{"compound": "orthorhombic BaTiO2S", "space_group": "Pmm2", "system": "(010) in-plane biaxial strain of -0.8%", "method": "MACE-MPA-0+D3(BJ) (machine-learned potential)", "remark": "without LO-TO splitting", "top zone-centre optical mode [cm⁻¹]": 703}